DFT results

Pb4Sn2Se5Te (P3m1), neutral Se vacancy (site 5 of 5), 36-atom cell | HSE06 | calculated widest gap near the Fermi level: 0.253 eV